According to PBEsol, Cu5Fe (Cmmm) (remark: without LO-TO splitting) has a top zone-centre optical mode of 266 cm⁻¹.
At the rev-vdW-DF2 level, ordered Ta2Se0.25S0.75 (I4mm, #107) (under 6 GPa pressure) shows a density of states N(E) averaged over approximately E_F ± 0.4 eV of 0.510 states/eV per atom.
At the GLLB-SC level, C14H14N4O4 (P-1, #2) (under 2 GPa pressure) (remark: doubtful) shows a CBM effective mass of 2.76 m_0.
According to AM05, Mg2ZnAl (P63/mmc, #194) has a formation energy per atom of 0.06 eV atom⁻¹.
According to PBEsol, scandium tantalate (Cmmm, #65) (uniaxial strain ε = -2% along [010]) has a volume per atom of 11.7 Å^3/atom.
At the r²SCAN level, CuAu5In2 (Pmm2) (+2% biaxial strain in the (010) plane, other dimensions held) shows a calculated energy band gap of 0.00 eV.
According to rSCAN, AgLi2IrH6 (P-3m1, #164) has a calculated E_g (direct) of 3.024 eV.
At the optB88-vdW level, TaMo3Se7Te (P3m1, #156) shows a density of states N(E) averaged over approximately E_F ± 0.4 eV of 0.243 states/eV per atom.
According to GW (G₀W₀@r2SCAN), ordered MgS0.2Te0.8 (Imm2, #44) has a calculated E_g (direct) of 3.630 eV.
At the r²SCAN level, brownmillerite Sr2In2O5 (Ima2) (-0.5% uniaxial strain along [010]) shows a calculated E_g (direct) of 1.453 eV.
At the MACE-MPA-0 (machine-learned potential) level, Zr2Au2C (R-3m) (on the lattice of Ti2Au2C) shows a compression modulus of 292 GPa.
According to LDA, HfSn2SSe5 (P3m1, #156) (uniaxial strain ε = +1.5% along [1-100]) has a calculated energy band gap of 0.50 eV.
According to PBEsol, Na2LiMnH6 (P-3m1, #164) has a density ρ of 1.704 g/cm³, an avg. NN distance r_NN of 1.833 angstrom, a lattice parameter a of 5.111 angstrom, a unit-cell parameter c of 4.909 angstrom and an average distance from the Mn site to its 6 nearest neighbors of 1.645 angstrom.
According to LDA, BTe (P-3m1) has a volume per atom of 20.3 Å^3/atom.
According to GFN1-xTB (tight binding), ordered Ga0.25Al0.75As (R3m, #160) (under biaxial strain of -3% in the (0001) plane, other dimensions fixed) has an energy difference ΔE with respect to the unstrained lattice of 21.21 meV/atom and a mean in-plane stress (negative in compression) of -5.491 GPa.
At the HISS level, WRu (Pm-3m, #221) (fixed TiRu cell) shows a density of states N(E) averaged over approximately E_F ± 0.2 eV of 0.680 states/eV per atom, a spin polarization near the Fermi level of 45.14 %, a second-order elastic constant C11 of 274.8 GPa, a second-order elastic constant C12 of 437.4 GPa, a second-order elastic constant C44 of 148.5 GPa and a maximum local spin moment of 0.997 Bohr magnetons.
At the PBEsol level, Sc2Ir2Al (Immm, #71) (remark: without LO-TO splitting) shows a top zone-centre optical mode of 398 cm⁻¹.
At the HSE06+D3 level, H3Se2 (P1, #1) (under 3 GPa pressure) shows a volume per atom of 14.5 Å^3/atom.
At the r2SCANh level, RhSnTe (P21/c) (+1.5% biaxial strain in the (010) plane) shows a calculated energy band gap of 0.68 eV.
At the LDA level, OF2 (Fm-3m) (remark: doubtful: it includes the strain energy of another functional's geometry) shows an E − E(Pnma) of 1210 meV/atom.
At the LDA level, SrCaPb (Pnma) (remark: doubtful: the gap is so narrow that the bands may be inverted) shows a CBM effective mass of 0.13 m_0.
At the r²SCAN level, ordered Hf0.75Zr0.25O2 (Amm2, #38) (under biaxial strain of +3% in the (001) plane, other dimensions fixed) shows a lowest ω_opt(Γ) (< 0 if imaginary) of -77.89 cm⁻¹, an average high-frequency dielectric constant of 4.833 and a zero-frequency electronic refractive index (directional average) of 2.199.
At the HSE06 level, K2PdTe2 (Cmc21, #36) shows a calculated energy band gap of 1.59 eV.
According to r²SCAN, TaCo2 (C2/m, #12) (remark: doubtful: it relaxed to a cell whose proportions differ from the given one's by over 8%) has a calculated energy band gap of 0.00 eV.